Computed values

HSE06 run on tetragonal BaTiO3, point defect Pt(i) (remark: the perfect host is probably unstable at 0 K) finished: r_min(Pt–O), charge state q = +4 = 1.91 Å, r_min(Pt–O), charge state q = +3 = 1.91 Å, r_min(Pt–O), charge state q = +2 = 2.01 Å
HSE06 run on HfZrO4 in Cmmm, Pt on Zr's site finished: r_min(Pt–O), charge state q = +2 = 1.93 Å, distance of the Pt atom from the lattice site, charge +2 = 0.00 Å, r_min(Pt–O), charge state q = +1 = 1.95 Å, distance of the Pt atom from the lattice site, charge +1 = 0.00 Å, r_min(Pt–O), charge state q = 0 = 2.03 Å, distance of the Pt atom from the lattice site, charge 0 = 0.01 Å